Simulation summary

When near-interfacial V_O defect with one F atom added, a-HfO2 on a-Al2O3 (1.9 Å into the amorphous HfO2 from interface 1) is calculated with HISS (remark: one site in one model; shallow levels aren't counted; a nearby site is lower; a lower state of another sort isn't counted), the stable charge state at the a-HfO2 VBM is 1 e and the stable defect charge for the Fermi level at the bottom of the conduction band of amorphous HfO2 is -1 e.